{"compound": "BaLaZr2O5", "space_group": "P4/mmm", "method": "DFT (r2SCAN)", "D_calc [g cm⁻³]": 6.447, "avg. NN distance rNN [Å]": 2.274, "unit-cell parameter a [Å]": 4.198, "unit cell dimension c [Å]": 7.874, "average Zr-site bond length (5 nearest neighbors) [Å]": 2.110}
{"compound": "RbLiZnS2", "space_group": "No. 15", "method": "OFR2", "calculated energy gap [eV]": 2.99}
{"compound": "Ca3FeCu2O6", "space_group": "C2/m", "method": "r²SCAN+rVV10", "atomic volume [Å3/atom]": 11.6}
{"compound": "PbSi3CGe3", "space_group": "Amm2", "system": "+1.5% biaxial strain in the (010) plane", "method": "DFT-PBEsol", "near-Fermi-level density of states (DOS, window half-width ≈ 0.2 eV) [states/eV per atom]": 0.283, "strain-induced change in total energy [meV atom⁻¹]": 1.820, "average in-plane stress (tensile positive) [GPa]": 1.046}